Simulation summary

r2SCAN run on FeRuRhSi in F-43m, 99Ru Mössbauer spectrum finished: Ru isomer shift relative to Ru metal = -0.45 mm/s, ruthenium nuclear quadrupole coupling e²Qq = 0.00 mm/s
r2SCAN run on RuNiCr2 in I4/mmm, 99Ru Mössbauer spectrum finished: Ru isomer shift relative to Ru metal = 0.12 mm/s, ruthenium nuclear quadrupole coupling e²Qq = 0.28 mm/s, V_zz(Ru) = 3.67 ×10²¹ V/m², asymmetry parameter η of the Ru EFG tensor = 0.00
r2SCAN run on Cu5RuY6 in Cmmm, 99Ru Mössbauer spectrum finished: Ru isomer shift relative to Ru metal = 0.07 mm/s, ruthenium nuclear quadrupole coupling e²Qq = 0.11 mm/s, V_zz(Ru) = 1.46 ×10²¹ V/m², asymmetry parameter η of the Ru EFG tensor = 0.38
r2SCAN run on RuCe6Br10 in P-1, 99Ru Mössbauer spectrum finished: Ru isomer shift relative to Ru metal = 0.58 mm/s